Crystal & Space group & System & Method & Remark & Result \\
\hline
m-HfO$_2$ & - & Zr$_{\mathrm{Hf}}$-H$_{\mathrm{i}}$, spin-1/2 center with charge 0 and roughly C1 symmetry & r²SCAN on HSE06 geometries & this charge is never the stable one & total spin-up minus spin-down population of the H atoms 0.01 electrons; total spin-up minus spin-down population of the Hf atoms 0.24 electrons; total spin-up minus spin-down population of the O atoms 0.31 electrons; total spin-up minus spin-down population of the Zr atoms 0.43 electrons \\
zinc-blende InP & - & N$_{\mathrm{P}}$-H$_{\mathrm{i}}$, defect charge 0, electron spin 1/2, point symmetry close to C_3v & DD-PBE0 on HSE06 geometries & - & total spin-up minus spin-down population of the H atoms 0.20 electrons; total spin-up minus spin-down population of the In atoms 0.40 electrons; total spin-up minus spin-down population of the N atoms 0.06 electrons; total spin-up minus spin-down population of the P atoms 0.34 electrons \\
HfZrO4 & Pc & La on Hf's site next to interstitial H, polar orthorhombic phase, Hf and Zr in alternate (001) planes, charge +1, spin 1/2, about C1 symmetry & HSE06 & a lower, rearranged state exists & total spin-up minus spin-down population of the H atoms 0.00 electrons; total spin-up minus spin-down population of the Hf atoms -0.02 electrons; total spin-up minus spin-down population of the La atoms 0.03 electrons; total spin-up minus spin-down population of the O atoms 0.99 electrons; total spin-up minus spin-down population of the Zr atoms -0.01 electrons \\
A-La$_2$O$_3$ & - & V$_{\mathrm{O}}$-H$_{\mathrm{i}}$, charge -3, spin 1, on the O site with 4 La at a mean 2.39 Å, about C3v symmetry & DD-PBE0 on HSE06 geometries & not fully relaxed & total spin-up minus spin-down population of the H atoms 0.04 electrons; total spin-up minus spin-down population of the La atoms 1.13 electrons; total spin-up minus spin-down population of the O atoms 0.83 electrons \\